Fe3MnTa2 in No. 166 by DFT (r2SCAN) → reflectivity (450 nm) 57 %, reflectivity (550 nm) 62 %, reflectivity (633 nm) 61 %, reflectivity (650 nm) 62 %